Computed values

| compound | space group | system | method | remark | result | experiment |
|---|---|---|---|---|---|---|
| Sr3ZrTi2O9 | P-3m1 | on the lattice of Ba3ZrTi2O9 | DFT-PBEsol | without LO-TO splitting | top zone-centre optical mode 787 1/cm | - |
| CsVCl3 | P6_3/mmc | - | DFT-r2SCAN | doubtful: the run may have ended in a false, metastable or unconverged electronic or spin state | maximum spin magnetic moment on a single atom 2.003 Bohr magnetons | ordered moment = 1.9 μB (CsNiCl3 type, single crystal, for V, extrapolated to 0 K) |
| CsScH2P2O8 | P2_1/c | - | HSEsol+SOC | - | theoretical minimum direct band gap 7.091 eV | - |
| Ni3Pd3AgBi | Amm2 | no spin | DFT-r2SCAN | - | atomic volume 14.6 Å3/atom | - |
| V2MoSe4Te2 | P-6m2 | - | r2SCAN+rVV10 | - | net magnetic moment μ 0.23 μB per atom | - |
| YZrGe | P4/nmm | - | DFT-PBEsol | - | minimum optical phonon frequency ω_min at the Γ point (imaginary modes negative) 97.71 1/cm | - |
| ordered Al0.5In0.5CrO4 | P-3m1 | - | DFT-PBEsol | - | density ρ 3.628 g/cm3; average nearest-neighbor distance ⟨dNN⟩ 1.755 Å; unit cell dimension a 5.338 Å; lattice constant c 6.934 Å; average Al-site bond length (6 nearest neighbors) 1.880 Å | - |
| ordered Mg3PdAl0.5Ga0.5 | Pmm2 | -1% uniaxial strain along [010] | DFT-HSE06 | - | mean density of states in a window of roughly ±0.2 eV centred on EF 0.307 states/eV per atom; uniaxial stress (+ tensile, − compressive) -0.798 GPa | - |
| CuInSiTe4 | I-4 | - | DD-RSH-CAM | - | theoretical Eg 1.96 eV | - |
| YScCS | P6_3mc | - | DFT-HSE06 | - | atomic volume 17.1 Å3/atom | - |
| NbMoIr2Co4 | Amm2 | - | SevenNet-0 (machine-learned potential) | without LO-TO splitting | top zone-centre optical mode 212 1/cm | - |
| TiTa2Mo | Fm-3m | - | WC | - | mean density of states in a window of roughly ±0.2 eV centred on EF 1.502 states/eV per atom; mean carrier speed at the Fermi energy 4.424 10⁵ m/s | - |
| rhombohedral LaFeO3 | R-3c | +2% uniaxial strain along [11-20], other dimensions held | DFT-r2SCAN | - | average nearest-neighbor distance ⟨dNN⟩ 2.103 Å | - |
| Zr3Pt2NiSi3 | Imm2 | - | vdW-DF-cx | - | theoretical minimum direct band gap 0.995 eV | - |
| InGa5P2Sb4 | P3m1 | -0.75% biaxial strain in the (0001) plane | DFT-r2SCAN | - | εzz (z normal to the (0001) plane) 0.280 % | - |
| HfTiS3Se | Cm | +3.6% shear strain between [001] and [010] | GW (G0W0 from HSE06) | - | theoretical minimum direct band gap 1.147 eV | - |
| In2Al4P3Sb3 | P3m1 | - | DFT-HSE06 | - | theoretical Eg 0.27 eV | - |
| Cs2LiBiCl6 | Fm-3m | - | DFT-HSE06 | - | Poisson's ratio (Hill) 0.296; longitudinal acoustic velocity (polycrystalline average) 2.914 km/s; polycrystalline shear wave velocity 1.569 km/s; Debye characteristic temperature from elastic data 167.3 K | - |
| Mg3PN3 | P6_3/mmc | at 3 GPa | AM05 | - | atomic volume 13.0 Å3/atom | - |
| C20H14S2 | P2_1/c | at 3 GPa | DFT (LDA) | - | theoretical minimum direct band gap 0.899 eV | - |
| MnNi6In | P4/mmm | - | SevenNet-0 (machine-learned potential) | - | G_Hill 36.62 GPa; aggregate Young's modulus Y (VRH) 99.67 GPa; elastic stiffness c11 150.0 GPa; elastic stiffness c12 107.8 GPa; elastic stiffness c13 103.8 GPa; elastic stiffness c33 145.2 GPa | - |
| InZrN2 | Imma | - | MS-B86bl | doubtful: it includes the strain energy of another functional's geometry | total energy with respect to the P4/mmm-ordered phase 17.52 meV per atom | - |
| zinc-blende AlN | - | at 12 GPa | DFT-HSE06 | - | unit cell dimension a 4.291 Å; density ρ 3.446 g/cm3; average nearest-neighbor distance ⟨dNN⟩ 1.858 Å; shortest bond length from Al to its first coordination sphere 1.858 Å; d_max from Al to its first coordination shell 1.858 Å; relative volume change -4.970 % | AlN (hexagonal, P63mc) at ambient pressure: density = 3.26 g/cm³ (theoretical); AlN (zincblende, F-43m) at ambient pressure: a = 4.38 Å |
| Ga3Al5N7P | P3m1 | +1.5% shear strain between [1-100] and [0001] | DFT-HSE06 | - | theoretical Eg 0.00 eV | - |